the reaction Mo(PhEt)2* → Mo(cyclo[C(CHCH3)CHCHCHCHCH])(PhEt)* + H* on Mo(321) (PhEt: ethylbenzene) was studied in harmonic transition-state theory on RPBE//rev-vdW-DF2, where its log10 of the forward rate constant in s⁻¹ (200 °C) equals 5.7, its log10 of the forward rate constant in s⁻¹ (300 °C) equals 6.8, its log10 of the forward rate constant in s⁻¹ (400 °C) equals 7.7 and its log10 of the reaction probability per collision from the gas (300 °C) equals 0.0.